DFT results

Within GGA-PBEsol, a neutral Zr-site vacancy (next to 2 Ge and 2 Si) in Zr₃GeSi (C2/m) (30-atom host supercell) is found to have a mean density of states in a window of roughly ±0.4 eV centred on EF of 0.675 states/eV per atom. A neutral C vacancy (site 1 of 2) in Ta5C2N3 (Cm) (30-atom cell) was studied in rev-vdW-DF2, where its mean density of states in a window of roughly ±0.4 eV centred on EF equals 0.414 states/eV per atom.